HfZr$_{2}$Al (P4/mmm, #123) | MS2 (remark: doubtful: it includes the strain energy of another functional's geometry) | formation energy from the elements -0.3 eV/atom
La$_{2}$CdPbO$_{4}$Br$_{2}$ (Amm2, #38) | rSCAN (remark: doubtful: it includes the strain energy of another functional's geometry) | formation energy from the elements -2.5 eV/atom
Ba$_{2}$CaBi$_{2}$ (P-3m1, #164) | PET-OMAD-S (machine-learned potential) | formation energy from the elements -0.9 eV/atom
SnGe2Si5 (Pmm2) | r²SCAN | formation energy from the elements 0.1 eV/atom
ordered Mg$_{0.5}$Hg$_{0.5}$S (C2/m, #12) | GGA-PBEsol | formation energy from the elements -0.8 eV/atom
GePbC3 (R-3m) | r2SCAN+rVV10 | formation energy from the elements 1.2 eV/atom
Pb7Si3 (R3m) | BEEF-vdW | formation energy from the elements 0.4 eV/atom
Zn8SeTe7 (P-42m) | r²SCAN | formation energy from the elements -0.6 eV/atom
MgLa2SiO6 (R-3) | rev-vdW-DF2 (remark: doubtful: it includes the strain energy of another functional's geometry) | formation energy from the elements -3.4 eV/atom
MgHg$_{2}$Pb$_{2}$S$_{5}$ (Imm2, #44) | GGA-PBEsol | formation energy from the elements -0.5 eV/atom
Cu$_{2}$VTe$_{4}$ (P-42m, #111) | HSE06+D3(BJ) | formation energy from the elements -0.1 eV/atom
Cs2AuCl (Cmcm) | GGA-PBEsol | formation energy from the elements -1.1 eV/atom